First-principles data

clean ruthenium (0001) surface, reaction Hf(NMe2)4 → Hf(NMe2)3* + NMe2* (Hf(NMe2)4 = tetrakis(dimethylamido)hafnium) at a full inhibitor layer of hexamethyldisilazane (bound by SiMe3(NHSiMe3) → Si2C6H18N* + ½ H2; 1.9 per nm²), 1.57 nm² of surface per supercell
functional: rev-vdW-DF2//r2SCAN+rVV10
remark: not checked against measurements; the inhibitors move aside, over an unknown barrier
energy change of reaction from isolated reactants to adsorbed products: 0.32 eV

the reaction HCOOH* + O* → HCOO* + OH* on Mo(110)
functional: r2SCAN+rVV10//rev-vdW-DF2
remark: not checked against measurements
energy change of the surface reaction, each species adsorbed on its own: -0.07 eV

SiO2 (amorphous, dried, strained exposed Si, 1.4 free OH/nm²), reaction HfCp(NMe2)3 → Hf(C5H5)(NMe2)2* + NMe2* (opening one of the surface's Si-O bonds; HfCp(NMe2)3 = (cyclopentadienyl)tris(dimethylamido)hafnium), 1.45 nm² of surface per supercell
functional: HSE06-D3(BJ)//r2SCAN+rVV10
remark: not checked against measurements; one patch of a glass that a learned potential made; the slab has a lower form
energy change of reaction from isolated reactants to adsorbed products: -4.06 eV

loss of a C atom from CH3CH2C(C)(O)CHCHC* to the Rh(211) surface, leaving CH3CH2C(O)CHCHC* + C*
functional: r2SCAN+rVV10//rev-vdW-DF2
remark: not checked against measurements; the slab's lower magnetic state isn't used
energy change of the surface reaction, each species adsorbed on its own: -0.65 eV